{"formula": "Ta3Nb2VN6", "sg": "P-6", "case": "+1% uniaxial strain along [0001]", "xc": "DFT (PBEsol)", "V/N [Å3/atom]": 11.0}